DFT results

Task: estimate the detailed balance with unit sticking on rev-vdW-DF2 result for MoO2Cl2 adsorbed on Si-terminated Mo3Si(110) (remark: this method missed its lab check on binding energies).
Answer: log10 of the desorption rate constant in s⁻¹ at 200 °C -12.4, log10 of the desorption rate constant in s⁻¹ at 300 °C -7.0 and log10 of the desorption rate constant in s⁻¹ at 400 °C -3.3

Task: estimate the PBEsol result for the 180° domain wall on (010) in polar orthorhombic (Pca21) ZrO2 (with the tetragonal pattern reversed and the polar layers in register, which is locally Pbca, strained across the polar axis by 0% along a and -3% along b) (remark: not checked against measurements).
Answer: domain wall energy per unit area -54.1 mJ/m², domain-wall migration barrier for a one-step move of the whole wall, oxygen crossing the cation plane 135.8 mJ/m² and change in polarisation across the wall, with O crossing the cation plane 127.3 μC cm⁻²

Task: estimate the ωB97M-V/SMD//B3LYP-D4 result for the aqueous cleavage of the Ti-N bond of Ti(OOH)(OH)2-NHTi(OH)3 (a cluster model of titanium nitride in peroxide) by HF2⁻ (3 additional explicit waters, etchant concentration 1 mol/L, via initial coordination of the entering group to the metal) (remark: this method missed its lab check; the metal has fewer neighbors than in many solids, so may react far more easily than its film; the metal may hold too few waters; ωB97M-V's barriers on metals are below measured ones; forms with a further bridge, which can be much lower, were left out).
Answer: Gibbs free energy barrier at 25 °C (largest rise from the reactants or any preceding minimum) 23.5 kJ/mol and log10 k (Eyring, per bond, k in s⁻¹, 25 °C, 1 M etchant) 8.7

Task: estimate the RPBE on rescaled rev-vdW-DF2 geometries result for Si in place of one Ta atom 4.6 Å below the Ta(110) surface (remark: the same calculation in rev-vdW-DF2 missed its lab check on pure metals).
Answer: substitution energy of Si for Ta relative to bulk Si and bulk Ta -0.48 eV

Task: estimate the r2SCAN result for an O atom (bonded to 2 In and 1 Zn; 3.93 Å from the defect) at an O vacancy holding one H (charge -1; as H on metal; the missing O was bonded to 2 In and 1 Zn; nearest metals In at 2.0 Å, In at 2.1 Å, Zn at 2.7 Å, Zn at 3.5 Å and In at 3.6 Å) in amorphous InGaZnO4 of low density (5.53 g/cm³) (remark: not checked against measurements; a learned potential made the glass; it may ionize in a larger cell; metals trap two of the electrons, and in HSE06 such forms are almost never as stable as charge +1; without the cell's charged background, about 0.2 eV higher per unit of positive charge; with the core hole its sign may differ).
Answer: initial-state O 1s core-level binding energy shift relative to the O average in the defect-free film -0.51 eV and initial-state contribution to the O 1s binding energy shift, referenced to the same atom with no defect present 0.12 eV

Q: What does vdW-DF2 give for H2O adsorbed on Mo(110)-(2×1)-O with 0.5 ML O in threefold hollows (molecularly adsorbed at 0.89 per nm²)?
A: The shortest O_ads–Mo_surf bond distance is 2.44 Å.

Q: What does PBEsol give for rock salt AlN with Zn on 25% of the cation sites and Hf on 25% of the cation sites (stress-free, one quasi-random Al24Zn12Hf12N48 cell) (remark: the same calculation in r2SCAN+rVV10 missed its lab check)?
A: The ΔE relative to wurtzite is 133.4 meV per formula unit.

Task: estimate the transition-state theory on rev-vdW-DF2//r²SCAN+rVV10 (no better than guessing on published processes) result for the initial uptake of tricarbonyl(1,3-cyclohexadiene)ruthenium after the inhibitor acetylacetone (enol) (100 Pa; a full layer wherever it stays) on adsorbate-free TiN(100) paired with non-crystalline SiO2 bearing 4.1 OH per square nanometre (under 10 Pa of precursor) (remark: this method missed its lab check on sticking probabilities; first steps on ideal surfaces, not a film's selectivity; one patch of a glass that a learned potential made; the limits are for a further step that takes 1 s or no time; the slab has a lower form; this approach missed its lab check on selectivity; uptake on SiO2 may be too low; uptake on TiN(100) may be too low).
Answer: log₁₀ of uptake rate on TiN(100) over SiO2 (lower limit, 150 °C) -38.6, log₁₀ of uptake rate on TiN(100) over SiO2 (lower limit, 250 °C) -31.4, log₁₀ of uptake rate on TiN(100) over SiO2 (lower limit, 350 °C) -26.6, upper bound of the log10 uptake-rate ratio of TiN(100) to SiO2 at 150 °C -29.2, upper bound of the log10 uptake-rate ratio of TiN(100) to SiO2 at 250 °C -22.1 and upper bound of the log10 uptake-rate ratio of TiN(100) to SiO2 at 350 °C -18.9

Q: What does B2GP-PLYP-D3(BJ)//ωB97X-D3(BJ) give for the gas-phase ion-pair formation e⁻ + RuMe4 → RuMe3⁺ + CH3⁻ + e⁻ (remark: not checked against measurements)?
A: The 0 K thermochemical threshold energy is 10.08 eV.

Q: What does LAK on r²SCAN geometries give for an O atom (bonded to 3 In and 1 Ga; 3.93 Å from the defect) at an O vacancy holding one H (charge -1; as H on metal; the missing O was bonded to 3 In; nearest metals In at 1.7 Å, In at 1.9 Å, In at 2.4 Å, Ga at 3.4 Å and In at 3.4 Å) in indium gallium oxide (amorphous, 1 In per 1 Ga) (remark: such values missed their lab check; a learned potential made the glass; metals trap two of the electrons, and in HSE06 such forms are almost never as stable as charge +1)?
A: The ¹⁷O quadrupolar coupling constant C_Q is -3.45 MHz.

Q: What does rev-vdW-DF2 give for HN(CH3)2 adsorbed on Si-terminated tetragonal MoSi2(112) precovered with 2.4 N(CH3)2 per nm² (1.24 nm² of surface per periodic cell)?
A: The net QTAIM charge on the adsorbate is -0.02 e, the change in work function due to adsorption is -0.64 eV and the highest harmonic vibrational frequency of the adsorbate is 3317 1/cm.

Task: estimate the r²SCAN + Kubo-Greenwood on PBEsol geometries result for titanium atoms randomly occupying hafnium lattice sites in cubic HfN (Fm-3m, #225) (concentration 6% on the hafnium sublattice, 2.9 per 100 sites overall, frozen ions, orientationally averaged) (remark: not checked against measurements; the extrapolation to zero broadening is over 20% unsure).
Answer: residual electrical resistivity 3.1 micro-ohm cm and residual resistivity per unit defect concentration 1.1 μΩ cm per % of sites

Q: What does PBE0-D3(BJ)//ωB97X-D3(BJ) give for the gas-phase ion-pair formation e⁻ + GeH3(NEt2) → GeH3⁻ + NEt2⁺ (rearranged) + e⁻ (remark: not checked against measurements)?
A: The 0 K thermochemical threshold energy is 6.40 eV.

Q: What does rev-vdW-DF2 give for the reaction SiH3OC(CH3)(CHC(CH3)(O))* → acac* + SiH3* on Si-terminated CoSi2(111) (acac: acetylacetonate) (remark: this method missed its lab check)?
A: The E_TS − E(gas-phase reactant) is -0.44 eV.

Task: estimate the r²SCAN molecular dynamics result for one impact of a neutral 25 eV He atom on W(100) without adsorbates (incident at 90° to the surface plane, undeflected path 1.36 and 1.23 Å from W atoms at the top and 1.5 Å below it, respectively, target temperature 0 K, depth increasing inward from the highest host atom) (remark: one trajectory, not a mean).
Answer: E_kin of the projectile at 0.4 fs 24.96 eV, E_kin of the projectile at 2.2 fs 24.87 eV, E_kin of the projectile at 4.1 fs 24.63 eV, E_kin of the projectile at 6 fs 23.90 eV, E_kin of the projectile at 8 fs 21.45 eV and E_kin of the projectile at 10 fs 19.60 eV

Q: What does HSE06 on r²SCAN geometries give for an O atom (bonded to 4 In at 2.13 to 2.38 Å) in amorphous In-Ga-Zn oxide (In:Ga:Zn = 10:1:1) (defect-free, quenched sample 2) (remark: such values missed their lab check; a learned potential made the glass)?
A: The ¹⁷O quadrupolar coupling constant C_Q is -2.76 MHz.

Q: What does harmonic transition-state theory on optB88-vdW//rev-vdW-DF2 give for IrO* dissociation to Ir* and O* on the Ir(211) surface (remark: the same calculation in rev-vdW-DF2 missed its lab check on barriers; the barrier may be too low, as DFT didn't follow the whole path)?
A: The log10 of the rate constant of the forward reaction in s⁻¹ at 200 °C is 0.9, the log10 of the rate constant of the forward reaction in s⁻¹ at 300 °C is 2.9, the log10 of the rate constant of the forward reaction in s⁻¹ at 400 °C is 4.3 and the log10(k_rev/s⁻¹) at 300 °C, per site at unit coverages is 3.9.

Task: estimate the RPBE//rev-vdW-DF2 result for the reaction Si(CH3)(N(C(CH3)(NCH3))(CH3))* → Me-amd* + SiCH3* on Ru(0001) (Me-amd: N,N'-dimethylacetamidinate) (remark: not checked against measurements).
Answer: ΔE of reaction with adsorbates at infinite separation -0.51 eV

Task: estimate the harmonic transition-state theory on r²SCAN+rVV10//rev-vdW-DF2 result for the loss of one H atom from adsorbed CH3C(CH)CH2 to the Al/Rh-terminated RhAl(110) surface, leaving CH2C(CH)CH2* and H* (remark: the same calculation in rev-vdW-DF2 missed its lab check on barriers).
Answer: log10 of the rate constant of the forward reaction in s⁻¹ at 200 °C 4.2, log10 of the rate constant of the forward reaction in s⁻¹ at 300 °C 5.7, log10 of the rate constant of the forward reaction in s⁻¹ at 400 °C 6.7 and log10(k_rev/s⁻¹) at 300 °C, per site at unit coverages 8.3

Task: estimate the PBE0-D3(BJ)//ωB97X-D3(BJ) result for the removal of CO from gaseous RhBr(CO)3 to leave RhBr(CO)2 (remark: not checked against measurements).
Answer: bond dissociation energy at 0 K 1.45 eV

Q: What does transition-state theory on optB88-vdW//r²SCAN+rVV10 (no better than guessing on published processes) give for the initial uptake of SiH4 with no inhibitor on bare Si(100), with buckled dimers (p(2×2)) versus amorphous Si2N2O with 1.7 NH2, 3.4 OH and 3.4 NH per nm² (under 10 Pa of precursor) (remark: r2SCAN+rVV10 missed its lab check on sticking probabilities; first steps on ideal surfaces, not a film's selectivity; one patch of a glass that a learned potential made; the slab has a lower form; this approach missed its lab check on selectivity)?
A: The log10 uptake rate ratio (bare Si to Si2N2O) at 400 °C is 8.0 and the log10 uptake rate ratio (bare Si to Si2N2O) at 500 °C is 6.8.

Q: What does B2GP-PLYP-D3(BJ)//ωB97X-D3(BJ) give for the gas-phase dissociative electron attachment e⁻ + SnH2(NHMe2) → SnH2⁻ + HNMe2 (remark: not checked against measurements)?
A: The 0 K thermochemical threshold energy is -0.03 eV.

Task: estimate the ωB97X-D3(BJ) result for gaseous Si(nPr) (name: propylsilicon).
Answer: zero point energy (ZPE) 2.529 eV

Q: What does PBEsol give for diffusion of the interstitial H along the Σ13 (510)[001] symmetric tilt grain boundary in diamond-cubic Si (charge state 0) (remark: not checked against measurements)?
A: The segregation energy relative to the same defect in bulk Si (negative = favorable) is -0.55 eV.

Q: What does r2SCAN give for Mg_Al–H_i in sapphire (Al2O3) (lowest-energy configuration for each charge state) (remark: the supercell may bias an open shell's anisotropy; not checked against measurements)?
A: The lowest principal elastic dipole moment at charge +2 and E_F = E_v (positive sign: defect expands the lattice) is 9.3 eV, the intermediate principal value of the force dipole tensor (elastic dipole, positive for dilation of the crystal) in the +2 charge state, E_F at the valence band top is 11.7 eV and the largest principal value of the elastic dipole tensor in charge state +2 with the Fermi level at the VBM (positive for lattice expansion) is 24.6 eV.

Task: estimate the LAK + Boltzmann transport with a constant mean free path result for TiRhSi (Pnma) (r2SCAN structure, axes b < a < c) (remark: the same calculation in r2SCAN missed its lab check; a component's sign depends on the scattering that is assumed).
Answer: ordinary R_H (B ∥ a, B → 0, 295 K) -0.950 ×10⁻¹⁰ m³/C, normal Hall coefficient at 295 K (low field along b, negative for n-type conduction) 2.20 ×10⁻¹⁰ m³/C, low-field ordinary Hall coefficient R_H at 295 K for B ∥ c 0.971 ×10⁻¹⁰ m³/C and orientationally averaged weak-field ordinary Hall coefficient at 295 K 0.741 ×10⁻¹⁰ m³/C

Q: What does ωB97M-V/SMD//B3LYP-D4 give for the first transition state in the aqueous cleavage of the Si-N bond of Si(NH2)3-NHSiH3 (a cluster model of silicon nitride) by acid hydrolysis with H3O⁺ (3 further explicit waters, etchant at 1 mol/L, associative path; at this point: Si-O forms)?
A: The WBI(Si–N_leaving) is 0.79, the IAO partial charge of the central Si is 1.74 e, the net atomic charge of the leaving N from IAO population analysis is -1.19 e and the Wiberg bond order of the Si–O bond being formed is 0.16.

Task: estimate the r2SCAN result for bcc molybdenum (110) surface beneath a thin MoO3 film quenched from the melt (overlayer of 43 atoms/nm², configurational average (n = 2), 112 Å² surface supercell) (remark: a learned potential made the layer).
Answer: avg. Mo-Mo bond length (added atom to substrate) 3.08 Å and d_Mo-O (mean, added atom–substrate bonds) 2.13 Å

Q: What does PBEsol give for polar orthorhombic (Pca21) ZrO2 with Ca on 3.12% of the cation sites and compensating vacancies on 1.56% of the O sites ((001) film, -1% biaxial strain, Zr31CaO63 SQS cell, single domain, axis 1 = long axis, axis 3 ∥ P (fluorite reference)) (remark: not checked against measurements)?
A: The piezoelectric tensor component e33 is -1.08 C/m2, the piezoelectric tensor component e31 is -0.79 C/m2, the piezoelectric tensor component e32 is -1.75 C/m2, the piezoelectric tensor component e15 is -0.10 C/m2 and the piezoelectric tensor component e24 is 0.79 C/m2.

Q: What does r²SCAN with spin–orbit coupling give for 4H-Ag (P63/mmc) (remark: not checked against measurements)?
A: The ρλ along the a axis at constant λ is 8.50 ×10⁻¹⁶ Ω m², the ρ₀λ product along c (constant mean free path approximation) is 8.85 ×10⁻¹⁶ Ω m² and the orientation-averaged ρ₀λ figure of merit in the constant-mean-free-path approximation is 8.62 ×10⁻¹⁶ Ω m².

Task: estimate the r2SCAN result for an In atom (bonded to 5 O; to 6 O without the defect; 2.67 Å from the defect) at interstitial H (charge -1; as H on metal; nearest metals Zn at 1.7 Å, Zn at 1.8 Å, In at 2.7 Å, Zn at 2.7 Å and Zn at 2.9 Å) in amorphous In-Zn oxide (In:Zn = 1:3) (remark: not checked against measurements; a learned potential made the glass; usually not the lowest form at this charge; without the cell's charged background, about 0.2 eV higher per unit of positive charge; with the core hole its sign may differ).
Answer: initial-state In 1s core-level binding energy shift relative to the In average in the defect-free film 0.11 eV and initial-state contribution to the In 1s binding energy shift, referenced to the same atom with no defect present 0.13 eV

Task: estimate the r2SCAN result for an O atom (bonded to 4 Zn; 2.58 Å from the defect) at an O vacancy (charge +2; the missing O was bonded to 1 In and 3 Zn; nearest metals In at 2.0 Å, Zn at 2.4 Å, Zn at 2.4 Å, Zn at 2.5 Å and Zn at 3.1 Å) in In-Ga-Zn oxide (amorphous, 1:1:4 metal atomic ratio) (remark: such values missed their lab check; a learned potential made the glass; the sign means little, as η is near 1).
Answer: ¹⁷O quadrupolar coupling constant C_Q -2.70 MHz and EFG tensor asymmetry 0.95